DFT results

Sr2ZrTiN4 (P4mm) / HSE / theoretical minimum direct energy gap: 2.01 eV / theoretical fundamental gap including spin–orbit effects: 1.97 eV
Br36 Hf1 Mg6 Pd5 (P321, No. 150) / r²SCAN / average volume per atom: 30 Å³/atom
F27 Nb4 Sc4 (P-1, No. 2) / r²SCAN / average volume per atom: 14 Å³/atom
Be1 Ge1 Rb2 Se2 Te2 (C2/c, No. 15) / r2SCAN+rVV10 / total magnetic moment per atom: 0.0 μB per atom
CuIn3P2S2 (P-4m2) / r²SCAN / incompressibility: 70 GPa
(110) Cu3 La1 O4 surface (Pm-3n, No. 223) / RPBE / E_ads(H) from RPBE: -0.99 eV / E_ads(S) from RPBE: 0.18 eV / RPBE adsorption energy of H relative to that of S: -1.17 eV
(11-22) Cu1 Ge3 Ni5 surface (P6_3/mcm, No. 193), spin-paired calculation / r²SCAN / electron work function: 4.8 eV
Ca1 Li4 Zn1 (Cmmm, No. 65) / r²SCAN / average volume per atom: 22 Å³/atom
B27 Hf12 Rb1 (P6/mmm, No. 191) / r²SCAN / ΔEf: -0.9 eV atom⁻¹
CuBe3AlO5 (P3m1) / r²SCAN / density: 4.10 g/cm^3 / ΔE vs. competing phases: 5 meV/atom / atomization energy per atom: 6.01 eV atom⁻¹
CsCuTeS7 (P21) / r2SCAN+rVV10 / theoretical minimum direct energy gap: 0.92 eV
(10-1) O13 Sn5 Zn1 Zr1 surface (C2/m, No. 12) / r²SCAN / surface energy per unit area: 1.1 J/m^2